- reaction Ru(dmbd)(CO)3* → Ru(CH3C(CH2)C(CH2)CH2)(CO)3* + H* on Ru(10-15) precovered with 5.9 O per nm², 1.69 nm² cell, dmbd: 2,3-dimethylbutadiene: RPBE//rev-vdW-DF2 (remark: the barrier may be too high, as the path starts above the reactants' lowest state; the layer rearranges into a higher form than its reference, and a lower one may exist; the search may have missed a lower arrangement of the layer) ETS − EIS, with the adsorbed reactant as initial state 1.48 eV, transition-state energy referenced to the vapor-phase reactant 1.24 eV